Simulation summary

OFR2 gives LuAlTa2O8 (P2) an electron band mass of 2.33 m0.
LDA gives BiSbSe3 (#31) an electron band mass of 0.31 m0.
r2SCAN gives MgZn3Mo4O16 (C2) an electron band mass of 1.32 m0.
HSE06 gives HgLi2Se4Si (#121) an electron band mass of 0.19 m0.